Simulation summary

4H-silicon carbide, complex of substitutional F on the C site and antisite Si on the C sublattice (FC–SiC), 4H polytype, charge 0, C1 symmetry, atom: the defect's F, with 1 Si as neighbours by RPBE at r2SCAN's lattice => highest local vibrational mode (LVM) frequency with only this atom allowed to move 451 1/cm